Relaxed structures from a DFT study of C at the coincidence interface of Cu(111) with C-terminated 3C-SiC(-1-1-1)

They can include metastable forms and reference structures, such as a clean host or a free molecule. Learned potentials proposed many of the starting structures, and made any amorphous part.

A periodic cell (C37Cu91Si36), relaxed in r2SCAN with the first 31 atoms held:
164
Lattice="8.8487 2.1895 0 -6.3205 6.5684 0 0 0 24.6943" pbc="T T T"
C 0.001 0.001 20.831
C 5.888 1.471 20.833
C -2.095 2.19 20.832
C 0.859 2.926 20.833
C 3.794 3.65 20.831
C -1.263 5.11 20.837
C 1.683 5.849 20.832
C 4.634 6.554 20.833
C -3.376 7.291 20.832
Si -0.4 1.711 21.481
Si 2.542 2.426 21.503
Si 5.48 3.178 21.503
Si -2.523 3.886 21.495
Si 0.427 4.63 21.495
Si 3.36 5.346 21.503
Si -4.638 6.063 21.481
Si -1.692 6.813 21.495
Si 1.25 7.556 21.481
Cu 0.001 0.001 23.526
Cu -1.202 2.199 23.702
Cu 1.297 2.203 23.661
Cu 3.759 2.185 23.695
Cu 6.296 2.212 23.661
Cu 2.542 4.413 23.695
Cu 5.08 4.353 23.695
Cu -3.814 6.512 23.702
Cu 3.789 6.536 23.661
Cu 1.228 6.618 23.702
Cu -2.509 4.327 23.794
Cu 0.038 4.422 23.794
Cu -1.317 6.581 23.794
Cu 0.02 1.452 1.034
Cu -5.071 5.829 1.034
Cu 1.265 8.05 1.035
Cu 2.537 1.448 1.068
Cu 5.059 1.484 1.088
Cu -1.246 3.647 1.099
Cu 1.285 3.639 1.088
Cu 3.794 3.651 1.087
Cu 6.33 3.663 1.069
Cu -2.537 5.829 1.098
Cu 2.516 5.84 1.068
Cu 5.04 5.83 1.089
Cu -0.002 5.856 1.099
Cu 1.267 0.721 3.106
Cu -2.52 2.918 3.119
Cu 0.017 2.91 3.117
Cu 2.538 2.911 3.122
Cu 5.068 2.93 3.122
Cu 7.6 2.922 3.106
Cu -3.799 5.105 3.117
Cu -1.258 5.11 3.123
Cu 1.27 5.113 3.118
Cu 3.787 5.111 3.123
Cu -2.525 7.299 3.119
Cu 0.007 7.314 3.117
Cu 2.527 7.307 3.106
Cu -2.516 4.372 5.147
Cu 0.014 4.385 5.149
Cu -1.263 6.569 5.148
Cu -1.242 2.189 5.164
Cu 1.274 2.181 5.165
Cu 3.805 2.187 5.154
Cu 6.336 2.195 5.164
Cu 2.533 4.378 5.155
Cu 5.065 4.384 5.154
Cu -6.311 6.57 5.19
Cu -3.791 6.558 5.163
Cu 1.268 6.581 5.164
Cu 3.793 6.574 5.164
Cu 2.537 1.438 7.19
Cu 5.07 1.448 7.188
Cu 3.805 3.649 7.18
Cu -1.224 3.661 7.199
Cu 1.266 3.654 7.187
Cu 6.353 3.659 7.192
Cu -2.521 5.809 7.198
Cu 5.078 5.846 7.188
Cu -0.011 5.858 7.197
Cu 2.524 5.852 7.19
Cu 0.021 1.462 7.254
Cu -5.048 5.832 7.253
Cu 1.272 8.036 7.253
Cu 2.509 2.893 9.165
Cu 5.112 2.904 9.167
Cu -2.46 2.962 9.201
Cu 1.217 5.136 9.197
Cu 3.805 5.151 9.166
Cu -2.504 7.231 9.199
Cu 1.283 0.723 9.332
Cu 0.016 2.918 9.316
Cu 7.603 2.927 9.331
Cu -3.779 5.11 9.316
Cu -1.248 5.11 9.294
Cu 0.016 7.301 9.317
Cu 2.536 7.297 9.332
Cu 3.8 2.079 11.099
Cu 2.45 4.441 11.095
Cu 5.173 4.429 11.105
Cu 6.285 2.103 11.387
Cu -1.326 2.163 11.389
Cu 1.228 2.276 11.387
Cu -2.493 4.443 11.391
Cu -0.046 4.364 11.392
Cu -1.205 6.523 11.394
Cu 1.341 6.514 11.389
Cu -6.308 6.568 11.362
Cu 3.908 6.569 11.386
Cu -3.763 6.651 11.389
C 3.803 3.65 12.11
C -1.26 5.111 13.21
C 0.003 0.002 13.346
C 2.951 0.737 13.297
C 0.841 2.922 13.293
C -4.207 4.385 13.296
C 6.741 4.377 13.294
C 1.695 5.839 13.297
C -0.416 8.025 13.294
C 3.795 3.651 13.477
Si -0.418 1.702 13.898
Si -2.523 3.892 13.879
Si 0.426 4.628 13.88
Si -4.635 6.085 13.898
Si -1.686 6.813 13.879
Si 1.27 7.545 13.899
Si 2.471 2.381 13.964
Si 5.558 3.139 13.964
Si 3.358 5.433 13.964
C -0.42 1.706 15.811
C 2.522 2.428 15.834
C 5.49 3.16 15.834
C -2.522 3.898 15.788
C 0.419 4.625 15.789
C 3.372 5.364 15.834
C -4.631 6.085 15.812
C -1.681 6.809 15.789
C 1.267 7.542 15.812
Si 1.257 1.21 16.443
Si 4.218 1.937 16.433
Si 7.178 2.674 16.443
Si -0.84 3.408 16.423
Si 2.099 4.142 16.433
Si 5.068 4.874 16.433
Si -2.947 5.597 16.423
Si 0.002 6.327 16.423
Si 2.95 7.07 16.444
C 1.264 1.216 18.328
C 4.213 1.944 18.321
C 7.168 2.677 18.328
C -0.837 3.41 18.317
C 2.107 4.142 18.321
C 5.064 4.866 18.32
C -2.947 5.592 18.317
C -0.002 6.328 18.317
C 2.951 7.06 18.328
Si 0.002 0.002 18.945
Si 5.899 1.463 18.944
Si -2.097 2.193 18.944
Si 0.848 2.922 18.944
Si 3.794 3.651 18.942
Si -4.212 4.377 18.945
Si -1.262 5.11 18.948
Si 1.682 5.846 18.944
Si -3.371 7.292 18.944

A slab (C37Cu91Si36, net moment 6.8 μB), relaxed in r2SCAN with the first 31 atoms held:
164
Lattice="8.8487 2.1895 0 -6.3205 6.5684 0 0 0 35.66" pbc="T T F"
C 0.001 0 13.914
C 5.888 1.47 13.917
C -2.095 2.189 13.915
C 0.859 2.925 13.917
C 3.794 3.649 13.915
C -1.263 5.109 13.92
C 1.683 5.848 13.915
C 4.634 6.553 13.917
C -3.376 7.29 13.915
Si -0.4 1.71 14.564
Si 2.542 2.425 14.586
Si 5.479 3.177 14.586
Si -2.523 3.885 14.578
Si 0.427 4.629 14.578
Si 3.36 5.345 14.586
Si -4.638 6.062 14.564
Si -1.692 6.812 14.578
Si 1.25 7.555 14.564
Cu 0.001 0 16.609
Cu 1.297 2.202 16.744
Cu 6.296 2.211 16.744
Cu 3.789 6.535 16.744
Cu -1.202 2.198 16.786
Cu 3.759 2.184 16.779
Cu 2.542 4.412 16.779
Cu 5.08 4.352 16.779
Cu -3.814 6.511 16.786
Cu 1.227 6.617 16.786
Cu -2.509 4.326 16.877
Cu 0.038 4.421 16.877
Cu -1.317 6.58 16.877
C 5.479 3.162 5.602
C 5.84 1.705 6.365
C 4.037 3.578 6.365
C 6.561 4.203 6.366
C -4.213 4.385 6.442
C -6.312 6.566 6.441
C -3.374 7.294 6.442
C 0.846 2.913 6.475
C -1.269 5.11 6.475
C 1.693 5.843 6.475
Si -0.485 1.678 6.86
Si 2.599 2.441 6.86
Si -2.553 3.828 6.861
Si 0.423 4.622 6.924
Si 3.427 5.308 6.86
Si -4.633 6.082 6.891
Si -1.673 6.88 6.861
Si 1.224 7.597 6.859
Si 5.479 3.161 7.453
C -0.437 1.702 8.83
C 2.546 2.441 8.83
C -2.527 3.874 8.831
C 3.384 5.337 8.83
C -4.633 6.082 8.838
C -1.677 6.827 8.831
C 1.251 7.552 8.83
C 0.424 4.623 8.864
C 5.479 3.161 9.188
Si 1.264 1.224 9.446
Si -2.94 5.591 9.449
Si 2.946 7.049 9.446
Si -0.843 3.403 9.473
Si 2.113 4.136 9.473
Si -0.001 6.33 9.473
Si 4.176 1.909 9.568
Si 7.215 2.661 9.566
Si 5.047 4.914 9.568
C 1.266 1.216 11.362
C 4.195 1.929 11.434
C 7.188 2.67 11.432
C -0.838 3.405 11.376
C 2.112 4.139 11.376
C 5.055 4.885 11.434
C -2.949 5.591 11.364
C -0.002 6.33 11.376
C 2.951 7.055 11.362
Si -2.094 2.195 12.033
Si 0.851 2.919 12.012
Si 3.788 3.651 12.034
Si -4.218 4.39 12.028
Si -1.264 5.109 12.017
Si 1.685 5.844 12.011
Si -6.302 6.564 12.021
Si -3.384 7.281 12.028
Si -0.421 8.026 12.033
Cu 0.017 1.45 18.833
Cu -5.071 5.825 18.831
Cu 1.262 8.044 18.833
Cu 2.539 1.444 18.871
Cu 5.059 1.477 18.889
Cu -1.25 3.643 18.9
Cu 1.282 3.634 18.889
Cu 3.793 3.646 18.887
Cu 6.327 3.661 18.87
Cu -2.536 5.824 18.9
Cu -0.004 5.848 18.901
Cu 2.513 5.834 18.871
Cu 5.038 5.827 18.889
Cu 1.262 0.717 20.916
Cu -2.533 2.915 20.944
Cu 0.007 2.904 20.937
Cu 2.535 2.904 20.945
Cu 5.059 2.922 20.945
Cu 7.588 2.916 20.918
Cu -3.807 5.1 20.937
Cu 1.262 5.098 20.946
Cu 3.78 5.1 20.944
Cu -2.527 7.292 20.945
Cu 0.002 7.302 20.94
Cu 2.521 7.296 20.918
Cu -1.265 5.101 20.953
Cu -1.268 2.177 22.996
Cu 1.261 2.171 22.998
Cu 3.792 2.176 23.005
Cu 6.32 2.183 22.998
Cu -2.539 4.369 23.002
Cu -0.006 4.364 23.002
Cu 2.52 4.362 23.005
Cu 5.048 4.371 23.005
Cu -3.8 6.556 22.997
Cu -1.266 6.559 23.002
Cu 1.259 6.558 22.997
Cu 3.779 6.556 22.998
Cu 2.522 8.745 22.992
Cu -0.008 1.445 25.063
Cu 2.521 1.446 25.065
Cu 5.051 1.447 25.066
Cu -1.275 3.635 25.064
Cu 1.253 3.633 25.066
Cu 3.783 3.636 25.066
Cu 6.311 3.637 25.064
Cu -5.066 5.825 25.063
Cu -2.537 5.827 25.065
Cu -0.008 5.824 25.065
Cu 2.517 5.824 25.064
Cu 5.045 5.828 25.064
Cu 1.256 8.015 25.063
Cu 1.253 0.709 27.12
Cu -2.543 2.899 27.121
Cu -0.015 2.897 27.122
Cu 2.515 2.899 27.122
Cu 5.044 2.899 27.121
Cu 7.572 2.899 27.12
Cu -3.804 5.09 27.122
Cu -1.276 5.088 27.123
Cu 1.252 5.087 27.122
Cu 3.78 5.09 27.121
Cu -2.538 7.279 27.123
Cu -0.01 7.277 27.123
Cu 2.516 7.278 27.12
Cu -1.278 2.167 29.163
Cu 1.25 2.168 29.163
Cu 3.779 2.167 29.164
Cu 6.307 2.166 29.163
Cu -2.541 4.357 29.164
Cu -0.013 4.356 29.165
Cu 2.516 4.357 29.164
Cu 5.043 4.356 29.163
Cu -3.804 6.547 29.163
Cu -1.276 6.545 29.165
Cu 1.252 6.545 29.164
Cu 3.78 6.547 29.163
Cu 2.516 8.736 29.162

A slab (C37Cu90Si36, net moment 8.8 μB), relaxed in r2SCAN with the first 31 atoms held:
163
Lattice="8.8487 2.1895 0 -6.3205 6.5684 0 0 0 35.66" pbc="T T F"
C 0.001 0 13.914
C 5.888 1.47 13.917
C -2.095 2.189 13.915
C 0.859 2.925 13.917
C 3.794 3.649 13.915
C -1.263 5.109 13.92
C 1.683 5.848 13.915
C 4.634 6.553 13.917
C -3.376 7.29 13.915
Si -0.4 1.71 14.564
Si 2.542 2.425 14.586
Si 5.479 3.177 14.586
Si -2.523 3.885 14.578
Si 0.427 4.629 14.578
Si 3.36 5.345 14.586
Si -4.638 6.062 14.564
Si -1.692 6.812 14.578
Si 1.25 7.555 14.564
Cu 0.001 0 16.609
Cu 1.297 2.202 16.744
Cu 6.296 2.211 16.744
Cu 3.789 6.535 16.744
Cu -1.202 2.198 16.786
Cu 3.759 2.184 16.779
Cu 2.542 4.412 16.779
Cu 5.08 4.352 16.779
Cu -3.814 6.511 16.786
Cu 1.227 6.617 16.786
Cu -2.509 4.326 16.877
Cu 0.038 4.421 16.877
Cu -1.317 6.58 16.877
C 0.002 0 6.499
C 2.951 0.731 6.5
C 5.9 1.46 6.5
C -2.106 2.189 6.5
C 0.844 2.92 6.5
C 3.794 3.65 6.499
C -4.212 4.379 6.5
C -1.263 5.109 6.5
C 1.687 5.839 6.5
Si -0.42 1.703 6.935
Si 2.53 2.434 6.936
Si 5.479 3.163 6.936
Si -2.526 3.892 6.937
Si 0.423 4.623 6.936
Si 3.373 5.352 6.936
Si -4.633 6.082 6.935
Si -1.684 6.812 6.936
Si 1.266 7.542 6.935
C -0.42 1.704 8.88
C 2.529 2.434 8.88
C 5.479 3.162 8.88
C -2.526 3.892 8.881
C 0.423 4.624 8.881
C 3.374 5.353 8.88
C -4.633 6.082 8.88
C -1.685 6.812 8.881
C 1.265 7.542 8.879
Si 1.266 1.217 9.495
Si 4.214 1.946 9.496
Si 7.165 2.676 9.495
Si -0.84 3.407 9.497
Si 2.109 4.138 9.496
Si 5.059 4.865 9.496
Si -2.948 5.594 9.497
Si 0 6.327 9.497
Si 2.951 7.055 9.495
C 1.266 1.216 11.39
C 4.211 1.946 11.393
C 7.165 2.677 11.39
C -0.837 3.407 11.393
C 2.11 4.14 11.392
C 5.061 4.863 11.393
C -2.949 5.591 11.393
C -0.001 6.329 11.393
C 2.951 7.055 11.39
Si 0.001 0 12.016
Si 5.897 1.464 12.023
Si -2.099 2.191 12.023
Si 0.85 2.92 12.023
Si 3.794 3.649 12.023
Si -1.262 5.109 12.028
Si 1.684 5.844 12.022
Si 4.634 6.564 12.023
Si -3.372 7.293 12.022
Cu 0.017 1.451 18.83
Cu -5.07 5.825 18.832
Cu 1.262 8.045 18.833
Cu 2.541 1.444 18.87
Cu 5.06 1.479 18.89
Cu -1.251 3.645 18.903
Cu 1.282 3.634 18.889
Cu 3.793 3.645 18.885
Cu 6.326 3.663 18.87
Cu -2.535 5.824 18.901
Cu -0.003 5.848 18.902
Cu 2.513 5.834 18.871
Cu 5.037 5.827 18.888
Cu 1.264 0.717 20.911
Cu -2.535 2.919 20.949
Cu 0.008 2.906 20.937
Cu 2.537 2.905 20.945
Cu 5.06 2.926 20.946
Cu 7.588 2.919 20.914
Cu -3.805 5.098 20.936
Cu 1.263 5.097 20.947
Cu 3.78 5.098 20.942
Cu -2.522 7.293 20.944
Cu 0.002 7.303 20.941
Cu 2.521 7.294 20.917
Cu -1.265 5.103 20.961
Cu -1.272 2.184 22.992
Cu 1.265 2.174 22.991
Cu 3.801 2.179 23.004
Cu 6.323 2.188 22.996
Cu -2.536 4.373 23.017
Cu -0.005 4.363 23.008
Cu 2.52 4.36 23.01
Cu 5.045 4.376 23.012
Cu -3.794 6.555 22.985
Cu -1.263 6.561 23.012
Cu 1.26 6.554 22.995
Cu 3.783 6.551 22.994
Cu 2.524 8.746 22.978
Cu 2.533 1.447 25.049
Cu -0.018 1.452 25.029
Cu -5.058 5.818 25.036
Cu 5.06 1.452 25.071
Cu -1.259 3.632 25.092
Cu 1.254 3.624 25.079
Cu 3.776 3.632 25.077
Cu 6.306 3.647 25.064
Cu -2.532 5.83 25.078
Cu -0.003 5.821 25.073
Cu 2.521 5.822 25.065
Cu 5.053 5.831 25.087
Cu 1.26 8.011 25.052
Cu 1.221 0.711 27.024
Cu -2.523 2.921 27.147
Cu 5.043 2.918 27.123
Cu 7.54 2.894 27.092
Cu -3.809 5.127 27.144
Cu -1.265 5.086 27.133
Cu 1.261 5.084 27.125
Cu 3.791 5.093 27.127
Cu -2.536 7.295 27.125
Cu -0.012 7.279 27.124
Cu 2.515 7.268 27.111
Cu 0.045 2.876 27.197
Cu 2.517 2.89 27.174
C 0.61 1.577 28.698
Cu -3.993 6.834 29.122
Cu -1.226 2.164 29.197
Cu 3.834 2.244 29.165
Cu 6.28 2.168 29.177
Cu -2.569 4.415 29.171
Cu -0.032 4.394 29.164
Cu 2.55 4.418 29.152
Cu 5.082 4.402 29.179
Cu 1.202 6.52 29.17
Cu -1.354 6.573 29.167
Cu 3.779 6.581 29.172
Cu 2.409 8.639 29.2

A slab (C36Cu90Si36, net moment 8.8 μB), relaxed in r2SCAN with the first 31 atoms held:
162
Lattice="8.8487 2.1895 0 -6.3205 6.5684 0 0 0 35.66" pbc="T T F"
C 0.001 0 13.914
C 5.888 1.47 13.917
C -2.095 2.189 13.915
C 0.859 2.925 13.917
C 3.794 3.649 13.915
C -1.263 5.109 13.92
C 1.683 5.848 13.915
C 4.634 6.553 13.917
C -3.376 7.29 13.915
Si -0.4 1.71 14.564
Si 2.542 2.425 14.586
Si 5.479 3.177 14.586
Si -2.523 3.885 14.578
Si 0.427 4.629 14.578
Si 3.36 5.345 14.586
Si -4.638 6.062 14.564
Si -1.692 6.812 14.578
Si 1.25 7.555 14.564
Cu 0.001 0 16.609
Cu 1.297 2.202 16.744
Cu 6.296 2.211 16.744
Cu 3.789 6.535 16.744
Cu -1.202 2.198 16.786
Cu 3.759 2.184 16.779
Cu 2.542 4.412 16.779
Cu 5.08 4.352 16.779
Cu -3.814 6.511 16.786
Cu 1.228 6.617 16.786
Cu -2.509 4.326 16.877
Cu 0.038 4.421 16.877
Cu -1.317 6.58 16.877
C 0.001 0 6.5
C 2.951 0.73 6.5
C 5.9 1.459 6.5
C -2.106 2.189 6.5
C 0.844 2.92 6.5
C 3.794 3.649 6.5
C -4.212 4.379 6.5
C -1.263 5.109 6.501
C 1.687 5.839 6.5
Si -0.42 1.703 6.936
Si 2.529 2.433 6.936
Si 5.479 3.162 6.936
Si -2.526 3.892 6.937
Si 0.423 4.623 6.937
Si 3.373 5.352 6.936
Si -4.633 6.082 6.936
Si -1.684 6.812 6.937
Si 1.266 7.542 6.936
C -0.42 1.703 8.88
C 2.529 2.434 8.88
C 5.479 3.162 8.88
C -2.526 3.892 8.881
C 0.423 4.624 8.881
C 3.374 5.352 8.88
C -4.633 6.082 8.88
C -1.685 6.812 8.881
C 1.265 7.542 8.88
Si 1.265 1.216 9.495
Si 4.213 1.946 9.497
Si 7.165 2.676 9.495
Si -0.84 3.407 9.497
Si 2.109 4.137 9.497
Si 5.059 4.864 9.497
Si -2.948 5.594 9.497
Si 0 6.326 9.497
Si 2.951 7.055 9.495
C 1.266 1.216 11.391
C 4.211 1.945 11.393
C 7.165 2.676 11.391
C -0.837 3.407 11.393
C 2.109 4.14 11.393
C 5.061 4.863 11.393
C -2.949 5.591 11.393
C -0.002 6.329 11.393
C 2.951 7.055 11.391
Si 0.001 0 12.016
Si 5.897 1.464 12.023
Si -2.1 2.19 12.023
Si 0.85 2.92 12.023
Si 3.794 3.649 12.023
Si -1.263 5.109 12.028
Si 1.683 5.843 12.023
Si 4.634 6.563 12.023
Si -3.372 7.293 12.023
Cu 0.017 1.449 18.832
Cu -5.07 5.825 18.833
Cu 1.263 8.043 18.832
Cu 2.539 1.444 18.87
Cu 5.059 1.477 18.89
Cu -1.251 3.643 18.901
Cu 1.282 3.634 18.889
Cu 3.792 3.646 18.888
Cu 6.326 3.661 18.87
Cu -2.537 5.824 18.9
Cu -0.004 5.848 18.9
Cu 2.513 5.834 18.87
Cu 5.037 5.827 18.888
Cu 1.262 0.716 20.917
Cu -2.534 2.912 20.945
Cu 0.006 2.9 20.937
Cu 2.532 2.901 20.945
Cu 5.056 2.92 20.945
Cu 7.587 2.913 20.916
Cu -3.807 5.098 20.938
Cu 1.262 5.095 20.945
Cu 3.778 5.098 20.945
Cu -2.527 7.29 20.944
Cu 0.001 7.3 20.939
Cu 2.521 7.294 20.918
Cu -1.266 5.098 20.953
Cu -1.268 2.172 22.997
Cu 1.259 2.169 23.005
Cu 3.788 2.174 23.006
Cu 6.317 2.18 22.995
Cu -2.538 4.365 23.003
Cu -0.006 4.358 23.001
Cu 2.516 4.36 23.006
Cu 5.045 4.368 23.006
Cu -3.8 6.555 22.998
Cu -1.267 6.555 22.999
Cu 1.259 6.557 22.992
Cu 3.778 6.556 22.998
Cu 2.523 8.746 22.991
Cu -0.007 1.442 25.073
Cu 2.517 1.442 25.075
Cu 5.047 1.44 25.058
Cu -1.27 3.625 25.062
Cu 1.252 3.625 25.076
Cu 3.774 3.628 25.064
Cu 6.308 3.63 25.061
Cu -5.066 5.828 25.061
Cu -2.536 5.822 25.063
Cu -0.007 5.818 25.057
Cu 2.515 5.822 25.061
Cu 5.044 5.823 25.062
Cu 1.254 8.014 25.056
Cu -2.542 2.898 27.111
Cu 5.038 2.895 27.107
Cu 7.577 2.9 27.117
Cu -3.809 5.087 27.112
Cu -1.276 5.078 27.109
Cu 1.252 5.074 27.12
Cu 3.78 5.082 27.111
Cu -2.547 7.277 27.121
Cu -0.011 7.272 27.107
Cu 2.517 7.276 27.106
Cu 1.252 0.726 27.155
Cu 0.005 2.881 27.158
Cu 2.494 2.883 27.157
Cu -1.305 2.161 29.132
Cu 3.803 2.162 29.13
Cu -0.025 4.374 29.132
Cu 2.526 4.375 29.133
Cu -3.793 6.523 29.133
Cu 2.5 8.711 29.128
Cu 6.312 2.161 29.156
Cu -2.538 4.346 29.16
Cu 5.033 4.352 29.158
Cu -1.28 6.547 29.159
Cu 1.247 6.535 29.158
Cu 3.783 6.551 29.158

A slab (C37Cu91Si36, net moment 8.8 μB), relaxed in r2SCAN with the first 31 atoms held:
164
Lattice="8.8487 2.1895 0 -6.3205 6.5684 0 0 0 35.66" pbc="T T F"
C 0.001 0 13.914
C 5.888 1.47 13.917
C -2.095 2.189 13.915
C 0.859 2.925 13.917
C 3.794 3.649 13.915
C -1.263 5.109 13.92
C 1.683 5.848 13.915
C 4.634 6.553 13.917
C -3.376 7.29 13.915
Si -0.4 1.71 14.564
Si 2.542 2.425 14.586
Si 5.479 3.177 14.586
Si -2.523 3.885 14.578
Si 0.427 4.629 14.578
Si 3.36 5.345 14.586
Si -4.638 6.062 14.564
Si -1.692 6.812 14.578
Si 1.25 7.555 14.564
Cu 0.001 0 16.609
Cu 1.297 2.202 16.744
Cu 6.296 2.211 16.744
Cu 3.789 6.535 16.744
Cu -1.202 2.198 16.786
Cu 3.759 2.184 16.779
Cu 2.542 4.412 16.779
Cu 5.08 4.352 16.779
Cu -3.814 6.511 16.786
Cu 1.227 6.617 16.786
Cu -2.509 4.326 16.877
Cu 0.038 4.421 16.877
Cu -1.317 6.58 16.877
C 2.951 0.73 6.5
C -2.106 2.189 6.5
C 0.844 2.919 6.5
C 3.794 3.649 6.5
C -4.212 4.379 6.5
C -1.263 5.108 6.501
C 1.687 5.838 6.5
C -6.319 6.568 6.5
C -0.42 8.027 6.5
Si -0.42 1.703 6.936
Si 2.529 2.433 6.936
Si 5.479 3.162 6.936
Si -2.527 3.892 6.937
Si 0.423 4.622 6.937
Si 3.373 5.352 6.936
Si -4.634 6.082 6.936
Si -1.685 6.811 6.937
Si 1.265 7.541 6.936
C -0.42 1.703 8.88
C 2.529 2.433 8.88
C 5.478 3.161 8.881
C -2.526 3.891 8.881
C 0.423 4.623 8.881
C 3.373 5.352 8.88
C -4.633 6.081 8.88
C -1.686 6.811 8.881
C 1.265 7.541 8.88
Si 1.265 1.216 9.495
Si 4.213 1.945 9.497
Si 7.165 2.676 9.495
Si -0.84 3.406 9.497
Si 2.108 4.137 9.497
Si 5.059 4.864 9.497
Si -2.949 5.593 9.497
Si 0 6.326 9.497
Si 2.951 7.055 9.495
C 1.266 1.216 11.39
C 4.211 1.945 11.393
C 7.165 2.676 11.39
C -0.837 3.407 11.393
C 2.109 4.139 11.393
C 5.06 4.863 11.393
C -2.95 5.591 11.393
C -0.002 6.328 11.393
C 2.951 7.055 11.39
Si 0.001 0 12.015
Si 5.897 1.464 12.023
Si -2.1 2.19 12.023
Si 0.85 2.92 12.023
Si 3.794 3.649 12.023
Si -1.263 5.109 12.028
Si 1.683 5.843 12.023
Si 4.634 6.563 12.023
Si -3.372 7.293 12.022
Cu 0.016 1.451 18.832
Cu -5.072 5.827 18.832
Cu 1.261 8.045 18.833
Cu 2.537 1.446 18.869
Cu 5.059 1.478 18.891
Cu -1.251 3.646 18.9
Cu 1.28 3.635 18.889
Cu 3.791 3.648 18.886
Cu 6.325 3.662 18.869
Cu -2.536 5.825 18.9
Cu -0.006 5.849 18.901
Cu 2.512 5.836 18.869
Cu 5.037 5.83 18.89
Cu 1.26 0.719 20.916
Cu -2.534 2.917 20.942
Cu 0.004 2.906 20.939
Cu 2.531 2.906 20.942
Cu 5.057 2.924 20.943
Cu 7.586 2.919 20.916
Cu -3.808 5.103 20.94
Cu 1.261 5.101 20.943
Cu 3.779 5.103 20.943
Cu -2.53 7.294 20.942
Cu 0 7.303 20.941
Cu 2.518 7.298 20.917
Cu -1.268 5.104 20.96
Cu -1.274 2.177 23
Cu 1.258 2.175 22.998
Cu 3.789 2.18 23.001
Cu 6.317 2.185 22.998
Cu -2.543 4.368 23.003
Cu -0.004 4.367 23.002
Cu 2.518 4.365 23.001
Cu 5.046 4.372 23.002
Cu -3.803 6.562 22.999
Cu -1.271 6.565 23.002
Cu 1.259 6.56 22.998
Cu 3.776 6.559 22.997
Cu 2.519 8.749 22.989
Cu -0.011 1.445 25.062
Cu 2.518 1.452 25.07
Cu 5.044 1.454 25.069
Cu -1.276 3.635 25.059
Cu 1.255 3.636 25.068
Cu 3.78 3.637 25.061
Cu 6.304 3.638 25.069
Cu -5.071 5.827 25.063
Cu -2.544 5.829 25.06
Cu -0.011 5.83 25.06
Cu 2.518 5.823 25.069
Cu 5.04 5.824 25.067
Cu 1.255 8.018 25.062
Cu 1.253 0.714 27.118
Cu -2.542 2.903 27.122
Cu -0.004 2.902 27.115
Cu 2.523 2.907 27.137
Cu 5.031 2.911 27.137
Cu 7.566 2.905 27.119
Cu -3.814 5.08 27.115
Cu -1.28 5.091 27.098
Cu 1.246 5.093 27.122
Cu 3.774 5.08 27.137
Cu -2.544 7.281 27.122
Cu -0.022 7.292 27.116
Cu 2.512 7.278 27.12
Cu -1.241 2.179 29.147
Cu -2.526 4.373 29.148
Cu -0.041 4.37 29.147
Cu -3.822 6.51 29.146
Cu -1.28 6.526 29.148
Cu 1.218 6.579 29.149
Cu 3.771 2.062 29.244
Cu 1.246 2.159 29.169
Cu 6.313 2.175 29.171
Cu 2.414 4.416 29.239
Cu 5.136 4.41 29.24
Cu 3.766 6.553 29.174
Cu 2.511 8.738 29.152
C 3.773 3.635 30.172
